{"formula": "orthorhombic W2CoAg", "sg": "Pmm2", "xc": "optB88-vdW", "remark": "doubtful: it includes the strain energy of another functional's geometry", "ΔEf [eV/atom]": 0.48}
{"formula": "Hg5SeTe4", "sg": "I-4m2", "case": "+3.6% shear strain between [001] and [110]", "xc": "PET-OMat-S (machine-learned potential)", "strain-induced change in total energy [meV atom⁻¹]": 3.002, "shearing stress (τ) [GPa]": 0.737}